First-principles data

According to r²SCAN, NaSH (sodium hydrogen sulfide) in P2₁/m has a number of electrons in occupied 1s states per H atom of 0.5, a VBM-referenced center of mass of the occupied H 1s partial DOS of -4.46 eV, a number of electrons in occupied 3p states per S atom of 5.0 and a VBM-referenced center of mass of the occupied S 3p partial DOS of -1.57 eV.